{"formula": "Ru3Sn7", "sg": "Im-3m", "case": "r2SCAN structure", "xc": "HSE06 + Boltzmann transport with a constant mean free path", "remark": "not checked against measurements", "Δρ_⊥/ρ_0 (orbital, averaged over three axes, Bλ = 100 T·nm) [%]": 4.7, "Δρ_⊥/ρ_0 (orbital, averaged over three axes, Bλ = 1000 T·nm) [%]": 110, "longitudinal Lorentz-force magnetoresistance Δρ/ρ_0 (three-axis mean, B × mean free path = 100 T nm) [%]": 3.0, "longitudinal Lorentz-force magnetoresistance Δρ/ρ_0 (three-axis mean, B × mean free path = 1000 T nm) [%]": 37}